* amorphous gallium-zinc oxide (1:1 Ga:Zn), O atom (bonded to 3 Ga and 1 Zn; to 2 Ga and 1 Zn without the defect; 3.81 Å from the defect) at interstitial H (charge -1; as a hydroxyl; nearest metals Zn at 2.6 Å, Ga at 2.6 Å, Zn at 2.7 Å, Zn at 2.8 Å and Ga at 2.9 Å): LAK on r²SCAN geometries (remark: such values missed their lab check; a learned potential made the glass; metals trap two of the electrons) ¹⁷O quadrupole coupling constant (C_Q) 1.53 MHz